| compound | case | theory | remark | result |
|---|---|---|---|---|
| Ge(100)-(2×1), OH + H on every dimer, non-alternating (all OH on the same side of the dimer row) | reaction O-H* + SiCl4 → O-SiCl3* + HCl (first ligand exchange), lateral cell area of 1.28 nm² | ωB97M-V//r2SCAN+rVV10 with a CCSD(T) cluster correction | r2SCAN+rVV10 missed its lab check on barriers | forward barrier, highest climb from a minimum to a saddle point 0.32 eV; transition state energy with respect to the isolated reactants -0.14 eV; E$_a$,rev (largest minimum-to-saddle rise) 0.97 eV; energetic span δE, max(E$_j$ − E$_i$) with state j after state i, desorption included 0.37 eV |
| OH-terminated α-cristobalite SiO$_2$(101) with 4.9 OH nm⁻² as single silanols | reaction O-H* + O-Zr(NMe2)3* → (O)2Zr(NMe2)2* + HNMe2 (later ligand exchange; following O-H* + Zr(NMe2)4 → O-Zr(NMe2)3* + HNMe2; the grafted Zr is bonded to one O and one OH of the surface), lateral cell size 1.63 nm² | HSE06-D3(BJ)//r2SCAN+rVV10 with a ωB97M-V cluster correction | r2SCAN+rVV10 missed its lab check on barriers; the starting surface has a lower form | E$_a$ 0.09 eV; activation barrier for the reverse reaction, starting from the adsorbed products 1.22 eV; overall barrier height including desorption, max(E$_j$ − E$_i$) over all states i and later states j 0.88 eV |
| unpassivated Si(111)-2×2 with adatoms and rest atoms | etch step CH3Cl(g) → CH3 (on 1 Si) + Cl (on 1 Si) (CH3Cl breaking its C-Cl bond), A = 1.54 nm² per surface cell | RPBE//r2SCAN+rVV10 | not checked against measurements | E$_a$ from the adsorbed state 0.41 eV; TS energy relative to separated reactants 0.54 eV; activation barrier in the reverse direction 3.30 eV; overall activation barrier (maximum energy increase from any state to a subsequent one) 0.54 eV |